Simulation summary

Crystal  System  Functional  Remark  Result
non-crystalline SiO₂ of normal mass density from a bond-switching simulation  one He atom, at one cell's bottleneck, in a ring of 7 Si and 7 O atoms, centred 2.44 Å from the nearest atom of the undisturbed glass, closest contact He to O 2.47 Å  transition-state theory on r2SCAN+rVV10  this method missed its lab check on average over such films; the glass is a bond-switching model; uncertain by an order of magnitude or more; this model of silica is too open, and so too permeable  log10(P in mol/m/s/Pa) for the given cell, dilute-gas regime, 25 °C -14.7; log10(P in mol/m/s/Pa) for the given cell, dilute-gas regime, 200 °C -14.1; log10(P in mol/m/s/Pa) for the given cell, dilute-gas regime, 400 °C -13.7; log10(P in mol/m/s/Pa) for the given cell, dilute-gas regime, 900 °C -13.3
Si₄O₅N₂ in non-crystalline form  one H2O molecule, at one cell's bottleneck, in a ring of 9 Si, 2 N and 7 O atoms, centred 2.12 Å from the nearest atom of the undisturbed glass, closest contact O to Si 2.03 Å  transition-state theory on r2SCAN+rVV10  not checked against measurements; a learned potential made the glass; for the intact gas, which may also react with the glass; a lower path may be missing; the top is approximate, as no saddle converged; uncertain by an order of magnitude or more; a real film may be far more permeable  log10(P in mol/m/s/Pa) for the given cell, dilute-gas regime, 200 °C -17.4; log10(P in mol/m/s/Pa) for the given cell, dilute-gas regime, 400 °C -16.9; log10(P in mol/m/s/Pa) for the given cell, dilute-gas regime, 900 °C -16.2
non-crystalline SiOCN with 11 atom % H (represented by Si₄₀O₄₀N₁₈C₁₀H₁₄)  one CH4 molecule, at one cell's bottleneck, in a ring of 8 Si, 1 C, 2 N and 5 O atoms, centred 2.04 Å from the nearest atom of the undisturbed glass, closest contact H to H 1.89 Å  transition-state theory on r2SCAN+rVV10  not checked against measurements; the glass is a bond-switching model; uncertain by an order of magnitude or more; a real film may be far more permeable  log10(P in mol/m/s/Pa) for the given cell, dilute-gas regime, 200 °C -22.1; log10(P in mol/m/s/Pa) for the given cell, dilute-gas regime, 400 °C -20.0
H-free amorphous silicon oxycarbide with 9 at.% C (Si₄₂C₁₀O₆₄ model)  one CH4 molecule, at one cell's bottleneck, in a ring of 10 Si, 1 C and 9 O atoms, centred 2.34 Å from the nearest atom of the undisturbed glass, closest contact H to O 2.04 Å  transition-state theory on r2SCAN+rVV10  not checked against measurements; the glass is a bond-switching model; may hold only below about 10^5 Pa; uncertain by an order of magnitude or more; a real film may be far more permeable  log10(P in mol/m/s/Pa) for the given cell, dilute-gas regime, 25 °C -37.3